We ran ωB97X-D3(BJ) on the gas-phase addition Nb((CH3)3CN)(N(CH3)2)3 + BCl3 → Nb(BCl2NC(CH3)3)(N(CH3)2)3Cl (remark: a species has a lower, rearranged form) and found that its Δ_rS(298 K, 1 bar) is -204.1 J/(mol K) and its ΔZPE of reaction is 15.2 kJ mol⁻¹.
When a single Ni adatom at a B step (with a triangular microfacet) of Zr(0001) is calculated with GGA-PBEsol (remark: the adatom is metastable, as it's lower once it enters or rearranges the surface), the adsorption energy difference between the foot of the step and the terrace (step minus terrace, negative if the step is favored) is -0.446 eV.
When the reaction Co(Me-amd)2* + H* → Co(Me-amd)* + HMe-amd* on Co/Si-terminated CoSi2(110) (HMe-amd: N,N'-dimethylacetamidine, Me-amd: N,N'-dimethylacetamidinate) is calculated with rev-vdW-DF2 (remark: this method missed its lab check; the saddle is only one stage's, and another may be higher; DFT didn't follow the whole path), the barrier height from the separately adsorbed reactants is 1.08 eV.
When the band of the Ge-S stretch of SH bonded to Ge (4 modes per cell) on Ge(100)-(2×1) with 0.5 ML SH and 0.5 ML H (one of each on every dimer, SH all on one side of the row) (supercell cross-section 1.3 nm²) is calculated with r²SCAN+rVV10, the lowest harmonic frequency in the band is 359 cm⁻¹ and the maximum harmonic wavenumber among the band's modes is 383 cm⁻¹.
We ran DD-PBE0 on HSE06 geometries on a Re-on-Al substitution in α-Al2O3 (space group R-3c) (charge -1, spin 1/2, about C1 symmetry, nucleus: O with 3 Al at 1.79 to 1.94 Å and 1 Re at 2.08 Å, 2.08 Å from the atom with the most spin) and found that its isotropic part of the ¹⁷O hyperfine tensor is 2.38 MHz, its anisotropic part b of the ¹⁷O hyperfine interaction (A∥ = a_iso + 2b) is -5.34 MHz, its ¹⁷O quadrupolar coupling constant C_Q is 2.54 MHz and its Voronoi spin population of the atom is 0.048 electrons.
We ran harmonic transition-state theory on r²SCAN+rVV10//rev-vdW-DF2 on the reaction HCHO* → HCO* + H* on Ru(0001) precovered with 2.9 PF3 per nm² (1.02 nm² cell) (remark: the same calculation in rev-vdW-DF2 missed its lab check on clean surfaces' barriers) and found that its log10(k_1/s⁻¹), forward step, T = 200 °C is 13.0, its log10(k_1/s⁻¹), forward step, T = 300 °C is 13.1, its log10(k_1/s⁻¹), forward step, T = 400 °C is 13.1 and its base-10 logarithm of the per-site reverse rate constant in s⁻¹ at 300 °C and unit coverages is 8.3.
When a Si dangling bond (backed by two Si and one Ge, a centre of the Pb family) (charge -1; 0.7 Å into the Si0.5Ge0.5 from the interface; nearest its centre are Si at 0.0 Å, Si at 2.3 Å and Si at 2.3 Å) in a stack of SiO2 on Si0.5Ge0.5(001) pseudomorphic to Si is calculated with PBEsol on HSE06 geometries (remark: atoms' shifts narrowly missed their lab check; one small model of the interface; the alloy is an ordered stand-in), the initial-state shift in the 2p binding energy of one silicon atom caused by the defect centered 0.0 Å away is -0.97 eV, the defect-induced initial-state Si 2p binding-energy shift for one atom 2.3 Å from the defect center (lower-valued of 2 site types at that distance) is -0.56 eV, the change in Si 2p binding energy on introducing the defect (initial-state model, single atom, higher in value of 2 kinds of site 2.3 Å from the defect centre) is -0.47 eV, the initial-state shift in the 2p binding energy of one germanium atom caused by the defect centered 2.4 Å away is -0.47 eV, the initial-state shift in the 1s binding energy of one oxygen atom caused by the defect centered 3.1 Å away is -0.51 eV and the defect-induced initial-state O 1s binding-energy shift for one atom 3.5 Å from the defect center (lower-valued of 2 site types at that distance) is -0.50 eV.
We ran r²SCAN + T-matrix and Boltzmann transport on interstitial Si in BN (space group F-43m) (charge +2, no free-carrier scattering) (remark: this method missed its lab check on dopants that give free carriers; the defect's scattering is probably a little low) and found that its 300 K lattice thermal conductivity at a defect density of 1E17 cm-3 is 809 W/m·K, its k_L (300 K, defect conc. 1e18 cm⁻³) is 764 W/m·K, its k_L (300 K, defect conc. 1e19 cm⁻³) is 550 W/m·K and its κ_latt(300 K) at a defect concentration of 1×10²⁰ cm⁻³ is 219 W/m·K.